Within DFT-r2SCAN, the (10-1) surface of Cs6InGaSb4 (P21/m) is found to have a specific surface energy of 0.1 J/m2. Within r2SCAN+rVV10, the (01-15) surface of RbPbAt3 (R3c) (remark: perhaps lowered by a distortion) is found to have a specific surface energy of 0.2 J/m2. The (103) face of Ag₂MgGeTe₄ (I4̄) was studied in r2SCAN+rVV10, where its specific surface energy equals 0.5 J/m2. Within DFT-PBEsol, the (001) face of Mg₅Zr₂Sb₄ (P4̄m2) is found to have a specific surface energy of 0.6 J/m2. Within r2SCAN+rVV10, the (112̄0) face of Sc₃In₃Te₄I₄ (R3m) is found to have a specific surface energy of 0.1 J/m2. The (011̄1) face of SnSb₂ (P3̄m1) was studied in r2SCAN+rVV10, where its specific surface energy equals 0.5 J/m2. Within r2SCAN+D4, the (110) face of YHf (P4/nmm) is found to have a specific surface energy of 1.2 J/m2. Within r2SCAN+rVV10, the (112̄0) face of ZnBeSe₂ (R3m) is found to have a specific surface energy of 0.5 J/m2. The (010) face of LiNbMoO₆ (Pbcn) was studied in DFT-r2SCAN, where its specific surface energy equals 0.3 J/m2. The (100) face of Be₃P₂Se₂ (I4₁/amd) was studied in r2SCAN+rVV10, where its specific surface energy equals 1.0 J/m2. Within DFT-r2SCAN, the (221) face of FeNi₂Pt (P4/mmm) is found to have a specific surface energy of 2.3 J/m2. Within DFT-r2SCAN, the (113) face of Co₇Ni₈Ga (P4/mmm) is found to have a specific surface energy of 2.2 J/m2. Within DFT-r2SCAN, the (110) surface of BC2P (Pna21) (remark: may be polar) is found to have a specific surface energy of 2.4 J/m2. The (201̄) face of SnAs (C2/m) was studied in DFT-r2SCAN, where its specific surface energy equals 0.1 J/m2. The (101̄4) face of Ta₂C (R3̄m) was studied in r2SCAN+D4, where its specific surface energy equals 2.7 J/m2. Within r2SCAN+rVV10, the (11-23) surface of GeSe2 (R-3m) is found to have a specific surface energy of 0.2 J/m2.